DFT results

crystal & space group & system & functional & remark & result & expt. \\
\hline
baddeleyite-type TiO2 & P21/c & Pd substituting for Ti, 1 in 8 & r2SCANh & - & computed largest energy gap near the Fermi level 2.666 eV; computed energy of the lowest unoccupied state relative to the highest occupied state 2.666 eV & undoped TiO2 (phase not stated): band gap = 3.2 eV \\
CaTi2Ir3 & P4/mmm & (110) surface, 8.6 Å film & hybrid DFT (HSE06) & - & work function 4.05 eV & - \\
Co2 In1 U2 & P4/mbm, tetragonal & (100) face, film 3.7 angstroms in thickness & DFT (r2SCAN) & - & density of states within about 0.2 eV of the Fermi energy 1.525 states/eV per atom & - \\
bismuth niobate & Cmc2$_1$, orthorhombic & (110) face, film 3.8 angstroms in thickness & MS2 & doubtful: it includes the strain energy of another functional's geometry & specific surface energy 0.40 J/m^2 & - \\